Crystal  Symmetry  Case  Theory  Remark  Density of states within about 0.2 eV of the Fermi energy [states/eV per atom]  Mean magnitude of the group velocity on the Fermi surface [10⁵ m/s]  Degree of spin polarisation around EF [%]
CmO2  Fm-3m, cubic  -1.5% biaxial strain in the (111) plane  r2SCAN  doubtful  0.575  2.024  100